DFT results

## Al1 N4 Sc1 Y2 in Pmmm
HSE06 results
E<sub>f</sub>: -1.5 eV per atom

## Pd2Te2IBr3 in Pm
LDA+SOC results
remark: doubtful: it includes the strain energy of another functional's geometry
E<sub>f</sub>: -0.6 eV per atom

## C1 Pb1 Si6 in P-42m
vdW-DF2 results
remark: doubtful: it includes the strain energy of another functional's geometry
E<sub>f</sub>: 0.5 eV per atom

## Hf1 Nb3 Sn2 in Amm2
PBEsol results
remark: doubtful: it relaxed to a cell whose proportions differ from the given one's by over 8%
E<sub>f</sub>: -0.2 eV per atom